Compound, Symmetry, Method, Remark, Result
Ba2Mg6Si2Ge, Ima2, PET-OMat-S (machine-learned potential), -, polycrystalline shear modulus in the Voigt-Reuss-Hill approximation 29.76 GPa; polycrystalline Young's modulus (Hill) 71.48 GPa; highest Gamma-point phonon wavenumber of the calculated cell 303.1 cm-1; relative energy E_rel (reference: Amm2 ordering) 0.117 meV per atom; Poisson's ratio (Voigt–Reuss–Hill average) 0.201; longitudinal wave velocity of the polycrystalline aggregate 5.017 km s⁻¹
V9Nb4, R-3m, PET-OMat-S (machine-learned potential), -, polycrystalline shear modulus in the Voigt-Reuss-Hill approximation 40.24 GPa; polycrystalline Young's modulus (Hill) 111.7 GPa; elastic modulus C11 212.6 GPa; elastic modulus C12 140.2 GPa; elastic modulus C13 139.2 GPa; elastic modulus C33 226.4 GPa
Pd4Co5, I4/mmm, PET-OMat-S (machine-learned potential), -, polycrystalline shear modulus in the Voigt-Reuss-Hill approximation 75.58 GPa; polycrystalline Young's modulus (Hill) 194.8 GPa; elastic modulus C11 277.7 GPa; elastic modulus C12 70.82 GPa; elastic modulus C13 117.4 GPa; elastic modulus C33 218.8 GPa
Bi4Sb2Se9, Cm, PET-OMat-S+D3(BJ) (machine-learned potential), -, polycrystalline shear modulus in the Voigt-Reuss-Hill approximation 19.23 GPa; polycrystalline Young's modulus (Hill) 49.41 GPa; Poisson's ratio (Voigt–Reuss–Hill average) 0.285
Cd3ZnS3Te, P3m1, Stillinger-Weber (force field), -, polycrystalline shear modulus in the Voigt-Reuss-Hill approximation 33.13 GPa; polycrystalline Young's modulus (Hill) 85.79 GPa; elastic modulus C11 121.4 GPa; elastic modulus C12 49.56 GPa; elastic modulus C13 43.12 GPa; elastic modulus C33 113.8 GPa
AgNi2IO6, R3, PET-OMat-S (machine-learned potential), not the ground state, polycrystalline shear modulus in the Voigt-Reuss-Hill approximation 37.10 GPa; polycrystalline Young's modulus (Hill) 100.9 GPa; elastic modulus C11 200.5 GPa; elastic modulus C12 107.4 GPa; elastic modulus C13 75.18 GPa; elastic modulus C33 169.1 GPa
LiIr2AgO6, R3, MACE-MPA-0 (machine-learned potential), -, polycrystalline shear modulus in the Voigt-Reuss-Hill approximation 53.92 GPa; polycrystalline Young's modulus (Hill) 145.4 GPa; elastic modulus C11 257.6 GPa; elastic modulus C12 138.1 GPa; elastic modulus C13 133.4 GPa; elastic modulus C33 164.1 GPa
Sn4SSe2Te, P4/mmm, PBEsol, -, polycrystalline shear modulus in the Voigt-Reuss-Hill approximation 29.03 GPa; polycrystalline Young's modulus (Hill) 73.88 GPa; elastic modulus C11 91.01 GPa; elastic modulus C12 58.87 GPa; elastic modulus C13 10.71 GPa; elastic modulus C33 144.4 GPa